Crystal & Symmetry & Case & Theory & Computed largest spacing between adjacent energy levels near the Fermi level [eV] & Computed HOMO-LUMO gap [eV] & experiment \\
\hline
GeSe2 & I-42d & neutral Se-on-Ge antisite, 30-atom cell & HSE & 1.706 & 1.706 & undoped GeSe2 (amorphous): optical gap 2.25 eV \\